With r²SCAN, we obtain for half-Heusler ThNiSn (elements: metals) (remark: another defect is cheaper) an energy cost of the most favourable interchange of two atoms of different species of 4.38 eV.
Calculations on D019 LaAl3 (elements: metals) with r²SCAN yield an energy cost of the most favourable interchange of two atoms of different species of 3.78 eV.
Calculations on Ca3Co2PdN2 [No. 115] (elements: metals) with r²SCAN yield an energy cost of the most favourable interchange of two atoms of different species of 2.13 eV.
Calculations on SrBeSbH [No. 156] (elements: metals) with r²SCAN (remark: another defect is cheaper) yield an energy cost of the most favourable interchange of two atoms of different species of 4.49 eV.